First-principles data

crystal  theory  remark  result
the gas-phase reaction SnCl3(SH) → SnCl3 + SH  PBE0-D3(BJ)  not checked against measurements  DH_298 (bond dissociation enthalpy) 275.2 kJ/mol; reaction entropy at a temperature of 298 K and a pressure of 1 bar 143 J/(mol K)
the gas-phase reaction YCp2(OtBu) → YCp2 + OtBu  PBE0-D3(BJ)  not checked against measurements  DH_298 (bond dissociation enthalpy) 469.6 kJ/mol; reaction entropy at a temperature of 298 K and a pressure of 1 bar 174 J/(mol K)
gas-phase reaction AlH2(OiPr) → AlH(OiPr) + H  ωB97M-V//PBE0-D3(BJ)  not checked against measurements  DH_298 (bond dissociation enthalpy) 360.2 kJ/mol; free energy change ΔG for the reaction at 298 K, 1 bar 325 kJ/mol; free energy change ΔG for the reaction at 500 K, 1 bar 301 kJ/mol; free energy change ΔG for the reaction at 700 K, 1 bar 276 kJ/mol
gas-phase reaction PbCl → Pb + Cl  PBE0-D3(BJ)  spin-orbit coupling is treated only roughly  DH_298 (bond dissociation enthalpy) 310.9 kJ/mol; reaction entropy at a temperature of 298 K and a pressure of 1 bar 79 J/(mol K)
gas-phase reaction WOCl4(NH3) → WOCl4 + NH3  PBE0-D3(BJ)  this method missed its lab check  DH_298 (bond dissociation enthalpy) 90.9 kJ/mol; reaction entropy at a temperature of 298 K and a pressure of 1 bar 126 J/(mol K)
the gas-phase reaction SnHMe3 → SnHMe2 + Me  PBE0-D3(BJ)  -  DH_298 (bond dissociation enthalpy) 283.8 kJ/mol; reaction entropy at a temperature of 298 K and a pressure of 1 bar 163 J/(mol K)
gas-phase reaction GaMe2(OMe) → GaMe2 + OMe  ωB97M(2)//PBE0-D3(BJ)  not checked against measurements  DH_298 (bond dissociation enthalpy) 403.3 kJ/mol
gas-phase reaction HfF4(NH3) → HfF4 + NH3  ωB97M-V//PBE0-D3(BJ)  not checked against measurements  DH_298 (bond dissociation enthalpy) 99.8 kJ/mol; free energy change ΔG for the reaction at 298 K, 1 bar 62 kJ/mol; free energy change ΔG for the reaction at 500 K, 1 bar 35 kJ/mol; free energy change ΔG for the reaction at 700 K, 1 bar 9 kJ/mol
gas-phase reaction InCl2(OEt) → InCl2 + OEt  CCSD(T)//PBE0-D3(BJ)  not checked against measurements  DH_298 (bond dissociation enthalpy) 293.5 kJ/mol
gas-phase reaction ZnHCl → ZnH + Cl  ωB97M-V//PBE0-D3(BJ) in PySCF  -  DH_298 (bond dissociation enthalpy) 453.5 kJ/mol
gas-phase reaction SnCl2(OiPr)2 → SnCl(OiPr)2 + Cl  r2SCAN-D4//PBE0-D3(BJ)  -  DH_298 (bond dissociation enthalpy) 351.5 kJ/mol
gas-phase reaction TeF → Te + F  ωB97M-V//PBE0-D3(BJ)  spin-orbit coupling is treated only roughly  DH_298 (bond dissociation enthalpy) 344.8 kJ/mol; free energy change ΔG for the reaction at 298 K, 1 bar 315 kJ/mol; free energy change ΔG for the reaction at 500 K, 1 bar 294 kJ/mol; free energy change ΔG for the reaction at 700 K, 1 bar 273 kJ/mol